trigonal Mo₂O₈Te [P3̄m1, trigonal] by r2SCAN+D4 -> formation energy -1.71 eV/atom
monoclinic Ba₂BiNdO₆ [C2/m, monoclinic] by r²SCAN -> formation energy -2.59 eV/atom
La2CoSn4 [Amm2] by r2SCAN+rVV10 -> formation energy -0.65 eV/atom
rhombohedral ClSbSe₂Sn [R3m, rhombohedral] by r2SCAN+rVV10 -> formation energy -0.55 eV/atom
cubic ordered LiBa₀.₅Sr₀.₅F₃ [Fm3̄m, cubic] by r²SCAN -> formation energy -3.77 eV/atom
cubic RhSb₂ [Pa3̄, cubic] by r²SCAN -> formation energy -0.36 eV/atom
tetragonal HgPb [P4/mmm, tetragonal] by r²SCAN -> formation energy 0.04 eV/atom
tetragonal AgH₂Li₂ [I4/mmm, tetragonal] by r²SCAN -> formation energy -0.23 eV/atom